| Compound | Space group | Theory | Theoretical E_gap [eV] |
|---|---|---|---|
| orthorhombic Ag3CuNiBa5 | Cmc21, no. 36 | r²SCAN | 0.0 |
| Hf3Cu3Sn3Sb | R3c | r²SCAN | 0.0 |